DFT results

crystal; space group; system; method; energy relative to the unstrained cell [meV/atom]; uniaxial stress, positive in tension [GPa]
InGaAlSb3; P3m1; -2% uniaxial strain along [1-100]; DFT-PBEsol; 2.389; -1.288